Compound & Symmetry & Case & Theory & Remark & Result \\
\hline
ordered CdGe0.5Si0.5O3 & R3, No. 146 & - & DFT (PBEsol) & - & volume 10.8 Å³/atom \\
SrHfSb6 & Cm, No. 8 & - & DFT (PBE) & - & mean distance from the Sb site to its first shell of neighbours 3.162 Å \\
BaNi2GeAs & C2/m, No. 12 & - & SevenNet-0 (machine-learned potential) & - & volume 20.3 Å³/atom \\
stannite Cu2CdSnSe4 & - & -2.4% isotropic strain within the (001) plane & PBE+D3(BJ) & - & energy relative to the unstrained cell 5.458 meV/atom; mean in-plane stress, positive in tension -1.495 GPa \\
SnZnO2 & P-6m2, No. 187 & - & revPBE & - & density of states within about 0.2 eV of the Fermi level 0.186 states/eV per atom; mean Fermi velocity 5.159 10⁵ m/s \\
MoVP2I2 & P-6m2, No. 187 & at p = 0.5 GPa & rev-vdW-DF2 & - & lattice constant a 3.640 Å; lattice constant c 12.26 Å; density 5.458 g/cm³; mean distance to the nearest neighbour 2.545 Å; shortest distance from P to its first shell of neighbours 2.240 Å; longest distance from P to its first shell of neighbours 2.381 Å \\
TiVO4 & Cm, No. 8 & +1.2% isotropic strain within the (010) plane & PBEsol+U & - & net moment 0.17 μB/atom \\
WSeTe & P-6m2, No. 187 & -1.5% isotropic strain within the (0001) plane & r2SCAN+D3(BJ) & - & hole mass (harmonic mean over directions) 0.654 m_e; energy relative to the unstrained cell 6.430 meV/atom; mean in-plane stress, positive in tension -3.126 GPa \\
HfZrO4 & P-4m2 & - & AM05 & - & volume 11.1 Å³/atom \\
NbS2 & - & 2D sheet, uniaxially strained in-plane by +1.5%, normal to a shortest lattice vector & DFT (LDA) & - & work function 6.40 eV \\
BeZn3Te4 & P3m1, No. 156 & applied [1-100]–[0001] shear of +1.8% & PET-OMat-S (machine-learned potential) & without LO-TO splitting & top optical phonon 450 cm-1 \\
ordered Cd0.25Zn0.75S0.25Te0.75 & Pm, No. 6 & -1% isotropic strain within the (001) plane & Stillinger-Weber (force field) & - & volume 27.1 Å³/atom \\
ordered Hf0.5Zr0.5Ge0.5Sn0.5O4 & I-4, No. 82 & - & DFT (LDA) & - & calculated smallest direct gap 3.270 eV \\
Bi2Se2Te & - & sheet, +0.75% biaxial strain in its plane & PBEsol+D3(BJ) & - & ionization energy 5.88 eV \\
MnCoNi6 & R-3m & - & DFT (PBE) & doubtful: it includes the strain energy of another functional's geometry & energy of formation 0.06 eV/atom \\
Pb3Ti2SnO9 & Pm, No. 6 & - & MACE-MPA-0 (machine-learned potential) & - & shear modulus (Hill average) 37.14 GPa; Young's modulus (Hill average) 95.40 GPa \\